{"compound": "Ra₂LuSbO₆", "space_group": "Fm3̄m", "system": "neutral vacant O site (Va_{O}), 30-atom supercell", "method": "r2SCANh", "theoretical widest gap in the density of states around EF [eV]": 2.676, "theoretical E_LUMO − E_HOMO [eV]": 2.676}
{"compound": "(100) Cs₂PbCl₂At₂ surface", "space_group": "I4/mmm", "system": "14.1 Å thick film", "method": "mBEEF", "remark": "doubtful: it includes the strain energy of another functional's geometry", "specific surface energy [J m⁻²]": 0.16}
{"compound": "barium arsenide (BaAs₃)", "space_group": "P2₁/c", "system": "(010)-oriented surface, 7.8 Å thick film", "method": "HSEsol", "valence band maximum below the vacuum level [eV]": 4.04}
{"compound": "TiBr₂I", "space_group": "Ama2", "system": "neutral vacant Ti site (Va_{Ti}), 32-atom supercell", "method": "rVV10", "mean density of states in a window of roughly ±0.4 eV centred on EF [states/eV per atom]": 0.741, "spin polarization near the Fermi level [%]": 8.69, "largest on-site spin moment [μ_B]": 0.352}
{"compound": "hafnium titanium niobium nitride (HfTi₄NbN₆)", "space_group": "Pm", "system": "neutral vacant N site (Va_{N}) (next to 1 Nb and 5 Ti), 24-atom supercell, referenced to the pure elements", "method": "HSE06", "remark": "doubtful: it includes the strain energy of another functional's geometry", "formation energy E_f [eV]": 2.50}
{"compound": "V₆MnIn intermetallic", "space_group": "Pm3̄", "system": "neutral vacant vanadium site (Va_{V}), 32-atom supercell", "method": "r2SCAN", "largest displacement magnitude among host-lattice atoms [Å]": 0.478}
{"compound": "Ga₂Al₂PAs₃", "space_group": "Cm", "system": "Se incorporated on the As sublattice (Se_{As}) (site 4 of 4), 1 out of 12", "method": "LDA", "theoretical widest gap in the density of states around EF [eV]": 1.132, "theoretical E_LUMO − E_HOMO [eV]": 0.000}
{"compound": "ordered V₃Sn₀.₂₅Ge₀.₇₅", "space_group": "Pmmm", "system": "As incorporated on the Ge sublattice (As_{Ge}) (site 2 of 2), 1 out of 6", "method": "PBEsol", "mean density of states in a window of roughly ±0.4 eV centred on EF [states/eV per atom]": 1.197}
{"compound": "SrMgPd5P2", "space_group": "P4/mmm", "method": "r2SCAN", "a-axis lattice constant [Å]": 4.162, "lattice parameter c [Å]": 8.480}
{"compound": "CoNi₂Ga₆ intermetallic", "space_group": "P3̄m1", "system": "(101̄0)-oriented surface, 6.9 Å thick film", "method": "HSE06", "remark": "doubtful", "mean density of states in a window of roughly ±0.2 eV centred on EF [states/eV per atom]": 0.387}
{"compound": "In4S3Se2Te", "space_group": "Cm", "method": "r2SCAN", "mean density of states in a window of roughly ±0.4 eV centred on EF [states/eV per atom]": 0.057}
{"compound": "indium aluminum arsenide (In₂AlAs₃)", "space_group": "C222₁", "system": "(110)-oriented surface, 16.9 Å thick film", "method": "PBEsol", "specific surface energy [J m⁻²]": 0.83}